First-principles data

[r²SCAN] SrNi2Si (Pmmn), (010) surface, ending in Ni over SrSi: surface energy σ = 1.47 J/m²
[r2SCAN+rVV10] CuSeO4·5H2O (P-1), (001) surface, ending in half a plane of Cu over O: surface energy σ = 0.43 J/m²
[r2SCAN+U] LiMo3O4(PO4)3(0 1 0) surface (P-1), outermost layer 2 O (out of 3 O), subsurface O, O (out of 3 O) and 2 P: surface energy σ = 0.92 J/m²
[r²SCAN] CePdIn4 (Cmcm), (001) surface, ending in half a plane of In over In and CePdIn: surface energy σ = 1.00 J/m²